Calculated properties

compound  space group  theory  remark  result
Sr3Ta2O8  R-3m  DFT (r2SCAN)  has imaginary modes  most imaginary phonon frequency -101 cm-1; highest phonon frequency 916 cm-1; highest longitudinal phonon frequency at gamma 916 cm-1
LaBiOSe2  P4/nmm  r²SCAN+rVV10  has imaginary modes  most imaginary phonon frequency -21 cm-1; highest phonon frequency 526 cm-1; highest longitudinal phonon frequency at gamma 526 cm-1
Ba3La2Cr2Ti3O15  Cmmm  r²SCAN+U  has imaginary modes  most imaginary phonon frequency -146 cm-1; highest phonon frequency 780 cm-1
Ba3FeNb2O9  C2/m  r²SCAN+U  has imaginary modes  most imaginary phonon frequency -421 cm-1; highest phonon frequency 793 cm-1; highest longitudinal phonon frequency at gamma 785 cm-1
Sr4Mn3Ge3O15  P6_3/m  r²SCAN+U  has imaginary modes  most imaginary phonon frequency -373 cm-1
AgFeF4  Cmcm  r²SCAN+U  has imaginary modes  most imaginary phonon frequency -64 cm-1; highest phonon frequency 606 cm-1; highest longitudinal phonon frequency at gamma 602 cm-1
HfNiAl  P-62m  DFT (r2SCAN)  has imaginary modes  most imaginary phonon frequency -36 cm-1; highest phonon frequency 378 cm-1
L10 VRh  -  DFT (r2SCAN)  has imaginary modes  most imaginary phonon frequency -101 cm-1; highest phonon frequency 294 cm-1
Ag2Mg(CO3)2  C2/m  DFT (r2SCAN)  has imaginary modes  most imaginary phonon frequency -164 cm-1; highest phonon frequency 1594 cm-1; highest longitudinal phonon frequency at gamma 1592 cm-1
ZrSn3F10  Cmcm  r²SCAN+rVV10  has imaginary modes  most imaginary phonon frequency -82 cm-1; highest phonon frequency 583 cm-1; highest longitudinal phonon frequency at gamma 583 cm-1
CoTi2Se4  C2/m  DFT (r2SCAN)  has imaginary modes  most imaginary phonon frequency -91 cm-1; highest phonon frequency 323 cm-1
Ag2TiF6  P4_2/mnm  DFT (r2SCAN)  has imaginary modes  most imaginary phonon frequency -32 cm-1; highest phonon frequency 641 cm-1; highest longitudinal phonon frequency at gamma 641 cm-1